Simulation summary

Formula & Space group & Case & Method & on-site IFC along the stiffest principal axis (rest of the lattice fixed) [eV/Å²] & Intermediate principal value of the onsite force-constant tensor Φii (all other atoms clamped) [eV/Å²] & Smallest eigenvalue of the on-site force-constant matrix with all other atoms held fixed [eV/Å²] \\
\hline
monoclinic HfO2 & P21/c & Sc on Hf's site next to Si on Hf's site, charge -2, C1 symmetry, atom: the defect's Si, with 3 O as neighbours & DFT (r2SCAN) & 33.9 & 28.4 & 20.2 \\